First-principles data

Crystal  System  Theory  Remark  Quadrupole coupling C_Q of ¹¹⁵In [MHz]  Field-gradient asymmetry η
InGaZnO₄ with an amorphous structure  In atom (bonded to 6 O; to 5 O without the defect; 2.73 Å from the defect) at interstitial H (charge -1; as a hydroxyl; nearest metals Zn at 2.6 Å, Zn at 2.7 Å, In at 2.7 Å, Ga at 3.1 Å and Ga at 3.3 Å)  r2SCAN  such values missed their lab check, which had only other elements; a learned potential made the glass; metals trap two of the electrons, and in HSE06 such forms are almost never as stable as charge +1; includes a lasting rearrangement of the glass  135  0.54